Calculated properties

According to r²SCAN0, Ag replacing Hg (site 2 of 2) in Hg1 Mg1 S3 Zn1 (P3m1) (1/6 substitution) (remark: doubtful) has a total spin moment per cell of 0.000 μB and a maximum spin magnetic moment on a single atom of 0.000 μB. At the r²SCAN level, Si substituting for Al (11-fold site) in CrPt2Al4 (C2/m) (1 in 24) (remark: doubtful) shows a total spin moment per cell of 0.115 μB. According to r²SCAN+rVV10, Fe replacing Zn in chalcopyrite ZnSnAs2 (I-42d) (1/8 substitution) has a total spin moment per cell of 4 μB and a maximum spin magnetic moment on a single atom of 3.276 μB. According to TM, Bi substituting for Hf in SrHfO3 (Pnma) (1 in 8) (remark: doubtful) has a total spin moment per cell of 0.111 μB and a maximum spin magnetic moment on a single atom of 0.023 μB.